Simulation summary

hexagonal RuZrC (#189) (under biaxial strain of -2.4% in the (11-20) plane) was studied in PET-OMat-S (machine-learned potential), where its strain energy per atom equals 22.35 meV per atom and its direction-averaged in-plane stress σip (positive for tension) equals -11.71 GPa.
Within DFT-LDA, tetragonal lanthanum orthovanadate (+3% biaxial strain parallel to (100), zero out-of-plane strain) is found to have a strain energy per atom of 26.39 meV per atom and a direction-averaged in-plane stress σip (positive for tension) of 8.868 GPa.
trigonal MoSiC2 (#156) (under biaxial strain of +2.4% in the (10-10) plane) was studied in PET-OMat-S (machine-learned potential), where its strain energy per atom equals 15.27 meV per atom and its direction-averaged in-plane stress σip (positive for tension) equals 8.972 GPa.
Within GGA-PBE, a free-standing 2D crystal of germanium monoselenide (GeSe) (ε_biax = +2% in plane) is found to have a strain energy per atom of 4.715 meV per atom and a mean in-plane 2D stress (positive = tensile) of 0.888 N/m.
Within GGA-PBEsol, orthorhombic Ti2ZrHfSe8 (#25) (under biaxial strain of +2% in the (001) plane) is found to have a strain energy per atom of 10.68 meV per atom and a direction-averaged in-plane stress σip (positive for tension) of 3.565 GPa.
monoclinic SnGe2Si3N8 (#6) (-1% strain applied along the [100] axis) was studied in GGA-PBEsol, where its strain energy per atom equals 0.734 meV per atom and its tension-positive uniaxial stress equals -1.823 GPa.
trigonal Al3Ga3N5P (#156) (+0.5% strain applied along the [1-100] axis) was studied in PET-MAD-S 1.6 (machine-learned potential), where its strain energy per atom equals 0.210 meV per atom and its tension-positive uniaxial stress equals 1.108 GPa.
rhombohedral Ti2NiCoO6 (#146) (applied [1-100]–[11-20] shear of +6.75%) was studied in MACE-MPA-0 (machine-learned potential), where its strain energy per atom equals 11.68 meV per atom and its shearing stress (τ) equals 5.314 GPa.
Within r²SCAN+D3(BJ)-ATM, AlGaV2Se8 (C2) (-1.5% biaxial strain in the (001) plane) (remark: doubtful: it includes the strain energy of another functional's geometry) is found to have a strain energy per atom of 5.293 meV per atom.
cubic perovskite strontium titanium oxide (+2% biaxial strain parallel to (001), zero out-of-plane strain) was studied in DFT-LDA, where its strain energy per atom equals 12.59 meV per atom and its direction-averaged in-plane stress σip (positive for tension) equals 8.730 GPa.
Within PET-OMat-S (machine-learned potential), trigonal ZnCdS2 (#156) (-4.5% biaxial strain parallel to (0001), zero out-of-plane strain) is found to have a strain energy per atom of 42.38 meV per atom and a direction-averaged in-plane stress σip (positive for tension) of -7.159 GPa.
Within EAM (force field), orthorhombic Cu3AgCo (#44) (-1% strain applied along the [010] axis) (remark: doubtful: it relaxed to a cell whose proportions differ from the given one's by over 8%) is found to have a strain energy per atom of 0.103 meV per atom and a tension-positive uniaxial stress of -0.249 GPa.